magnesium beryllium fluoride (MgBe2F6) in No. 5 by r2SCAN → B0 13 GPa
Sc2Co2In intermetallic in No. 127 by r2SCAN → V/N 17.4 Å³ per atom